Calculated properties

With r²SCAN, we obtain for the (511) face of silver selenide (AgSe2) [Pa-3] a surface formation energy of 0.4 J m⁻². With r2SCAN+rVV10, we obtain for the (10-10) face of niobium phosphide (NbP) [P-6m2] a surface formation energy of 2.7 J m⁻².